Within r2SCAN meta-GGA, Pt₅Cu₂Al₇ in Cmmm, #65 ((001) in-plane biaxial strain of -2.4%, no out-of-plane cell relaxation) is found to have an electronic density of states near the Fermi level (within about 0.4 eV) of 0.214 states/eV per atom and an average in-plane stress (tensile positive) of -10.98 GPa.
Within HSE06 hybrid DFT, Sr₂YScAg₄Zn₄ in C2/m, #12 is found to have an electronic density of states near the Fermi level (within about 0.4 eV) of 0.645 states/eV per atom.
Within r2SCAN meta-GGA, Mn3Al2B2 in Cmmm (no spin) is found to have an electronic density of states near the Fermi level (within about 0.4 eV) of 0.795 states/eV per atom and a ΔE vs. FM start of 258.6 meV per Mn atom.
Within r²SCAN+D3(BJ), VSnPt₂S₈ in P3m1, #156 is found to have an electronic density of states near the Fermi level (within about 0.4 eV) of 0.264 states/eV per atom, a spin polarization ratio near the Fermi energy of 69.35 % and a maximum local spin moment of 1.394 μ_B.
Within DFT (PBEsol), RuCu₃Al₈ in C222, #21 ((010)-plane biaxial strain: +3.6%) is found to have an electronic density of states near the Fermi level (within about 0.4 eV) of 0.406 states/eV per atom and an average in-plane stress (tensile positive) of 4.811 GPa.
Co3Si in Pm-3m (no spin) was studied in HSE06 hybrid DFT, where its electronic density of states near the Fermi level (within about 0.4 eV) equals 0.728 states/eV per atom.
Zr₂TiV₆Mn₃ in Immm, #71 (uniaxial [001] strain of -1%) was studied in r2SCAN meta-GGA, where its electronic density of states near the Fermi level (within about 0.4 eV) equals 0.974 states/eV per atom, its strain energy Es equals 0.903 meV/atom and its uniaxial stress σ (positive in tension) equals -2.244 GPa.
Zr₄CoPt₃Ge₄ in Pm, #6 was studied in DFT (PBEsol), where its electronic density of states near the Fermi level (within about 0.4 eV) equals 0.515 states/eV per atom.
TaFe₂B in Cmcm, #63 was studied in HSE06 hybrid DFT, where its electronic density of states near the Fermi level (within about 0.4 eV) equals 0.342 states/eV per atom, its spin polarization ratio near the Fermi energy equals -0.45 % and its maximum local spin moment equals 2.810 μ_B.
Within DFT-LDA, C₂₆H₁₂Br₄FeO₂S₁₂ in C2/c, #15 ((001)-plane biaxial strain: -2%) is found to have an electronic density of states near the Fermi level (within about 0.4 eV) of 0.110 states/eV per atom, a spin polarization ratio near the Fermi energy of -37.24 % and a maximum local spin moment of 3.567 μ_B.
RuIrNi₄Al₂C in P4/mmm, #123 (uniaxial [110] strain of +1.2%) was studied in optPBE-vdW, where its electronic density of states near the Fermi level (within about 0.4 eV) equals 0.637 states/eV per atom.
Within DFT (PBEsol), CV₂ in Pbcn, #60 (uniaxial [100] strain of +1%) is found to have an electronic density of states near the Fermi level (within about 0.4 eV) of 0.674 states/eV per atom, a strain energy Es of 0.876 meV/atom and a uniaxial stress σ (positive in tension) of 3.199 GPa.
Within optPBE-vdW, PdRu₇Ge₄ in P3̄m1, #164 is found to have an electronic density of states near the Fermi level (within about 0.4 eV) of 0.752 states/eV per atom, a spin polarization ratio near the Fermi energy of -15.08 % and a maximum local spin moment of 0.820 μ_B.
CuRuAl2 in P4/mmm was studied in DFT-LDA, where its electronic density of states near the Fermi level (within about 0.4 eV) equals 0.446 states/eV per atom.
Within HSE03, TiVMn4 in P-3m1 (on the lattice of TiNbMn4) is found to have an electronic density of states near the Fermi level (within about 0.4 eV) of 1.026 states/eV per atom.
HfSnTe₄ in P3̄m1, #164 was studied in HSE06+D3(BJ), where its electronic density of states near the Fermi level (within about 0.4 eV) equals 0.172 states/eV per atom.